Computed values

r2SCAN+rVV10 predicts that Ni$_{2}$AuGa (space group P4/mmm, tetragonal) (+2.4% (001) biaxial strain) has a density of states within about 0.2 eV of the Fermi level of 0.360 states/eV per atom, a mean Fermi velocity of 2.852 10⁵ m/s, an energy relative to the unstrained cell of 7.518 meV/atom and a mean in-plane stress, positive in tension of 3.678 GPa.
PBEsol gives AgZn2 (space group P-3m1) a density of states within about 0.2 eV of the Fermi level of 0.246 states/eV per atom, a mean Fermi velocity of 12.29 10⁵ m/s, a shear modulus (Hill average) of 27.53 GPa, a Young's modulus (Hill average) of 75.82 GPa, an elastic constant C11 of 143.8 GPa and an elastic constant C12 of 88.67 GPa.
HISS predicts that AlIn$_{2}$Te$_{2}$S$_{2}$ (space group Cm, monoclinic) has a density of states within about 0.2 eV of the Fermi level of 0.229 states/eV per atom.
r2SCAN predicts that Ca$_{2}$Cu$_{2}$In (space group Immm, orthorhombic) has a density of states within about 0.2 eV of the Fermi level of 0.395 states/eV per atom.
N12 gives LuIr (space group P6$_{3}$/mmc, hexagonal) (under uniaxial strain of +1.2% in the [0001] direction) a density of states within about 0.2 eV of the Fermi level of 0.987 states/eV per atom, a mean Fermi velocity of 3.319 10⁵ m/s, an energy relative to the unstrained cell of 0.896 meV/atom and a uniaxial stress, positive in tension of 0.706 GPa.
r2SCAN+SOC gives Sc2Pd2LiAu (space group Amm2) a density of states within about 0.2 eV of the Fermi level of 0.611 states/eV per atom.
r2SCAN gives CaRh$_{3}$GaGe (space group P-6m2, hexagonal) (remark: doubtful) a density of states within about 0.2 eV of the Fermi level of 0.527 states/eV per atom.
vdW-DF2 gives VMoSi$_{3}$Ge (space group Cm, monoclinic) a density of states within about 0.2 eV of the Fermi level of 0.406 states/eV per atom.